Simulation summary

Calculations on N on O's site near the interface of Al2O3 on GaN(0001) (1.1 Å into the amorphous Al2O3 from interface 1, the Ga face, (0001), of GaN against Al2O3, at a site bonded to 2 Al + 1 Ga) with HISS (remark: one site in one model; one charge is only metastable; the glass itself may hold the carrier; includes a wider rearrangement of the stack; its depth differs with its charge; the same calculation in HSE06 missed its lab check) yield a transition level above valence band of GaN (+1/0) of -0.19 eV.